Computed values

crystal & space group & system & method & remark & result \\
\hline
TiPd & - & (100) thin film, about 11 Å thick & HSE06 & - & workfunction 4.0 eV \\
La5Ag2Zn & I4/mcm & - & r2SCAN+SOC & - & DOS within ~0.4 eV of EF 1.085 states/eV per atom \\
ordered Au2Si0.5Ge0.5O3 & P1 & - & MACE-MPA-0 (machine-learned potential) & doubtful: it relaxed to a cell whose proportions differ from the given one's by over 8% & isotropic shear modulus μ (Hill approximation) 17.14 GPa; Young's modulus (Voigt–Reuss–Hill average) 47.04 GPa; highest Γ-point phonon frequency of the simulation cell 939.9 cm⁻¹; mixing enthalpy with respect to Cc Au2GeO3 and Cc Au2SiO3 3.284 meV atom⁻¹; polycrystalline Poisson's ratio ν (Hill average) 0.372; aggregate compressional wave velocity VP 3.115 km s⁻¹ \\
Rb2CuCl2Br2 & Cmce & (001) surface, 10.7 Å film & GGA-PBEsol & - & E_surf 0.1 J/m2 \\